According to r2SCAN+rVV10, the (001) surface of CuTiSn2S5 (Cmc21) (ending in S over Sn and, on the other side, ending in SnS over S) has a surface energy γ̄ (mean of top and bottom surfaces) of 0.42 J m⁻² and a directionally averaged mean tensile surface stress f of 0.4 N/m.

At the hybrid DFT (HSE06) level, Sr on La's site next to Sr on La's site in hexagonal La2O3 (P-3m1) (remark: the host may rearrange around Sr_La–Sr_La(0)) shows an E(-2/0) - E_VBM of 1.22 eV and an E_CBM - E(-2/0) of 4.08 eV.